DFT results

ωB97X-D3(BJ) run on the gas-phase ligand exchange Pt(MeCp)(CH3)3 + Al(CH3)2Cl → Pt(MeCp)(CH3)2Cl + Al(CH3)3 finished: Pt–C bond distance (reacting bond, first reactant) = 2.05 Å, Mayer bond index for the Pt-C bond that reacts in the first reactant = 0.95, Hirshfeld charge q_Pt in reactant 1 = 0.49 e, length of the aluminum–chlorine bond that reacts in the second reactant = 2.11 Å, Al–Cl Mayer bond order in the second reactant (reacting bond) = 1.14, Hirshfeld partial charge on the Al atom of the second reactant = 0.58 e